crystal  symmetry  system  theory  remark  substitutional energy [eV]
TiVS4  P-3m1  Ga substituting for V, under -2.4% of biaxial strain in the (0001) plane, 1 in 4  DFT (LDA)  doubtful: it includes the strain energy of another functional's geometry  2.81
Al₄CuRu  I422, No. 97  Ga atom occupying an Al lattice site, 1 of 16 replaced  r²SCAN+rVV10  doubtful: it includes the strain energy of another functional's geometry  0.25
MoVSTe₃  P3m1, No. 156  Br atom occupying a Te lattice site (site 2 of 3), 1 of 12 replaced  SevenNet-0 (machine-learned potential)  doubtful: it includes the strain energy of another functional's geometry  -0.28
Nb₄AsP₃  Pmm2, No. 25  Te atom occupying an As lattice site, 1 of 4 replaced  SevenNet-0 (machine-learned potential)  -  0.87